Calculated properties

With WC, we obtain for orthorhombic Mn₂Fe₂PdNi₅ (Pmmm, no. 47) (remark: doubtful: it includes the strain energy of another functional's geometry) an E_mix (ref. Fe₄PdNi₅ and Mn₄PdNi₅, both Pmmm) of 6.463 meV atom⁻¹.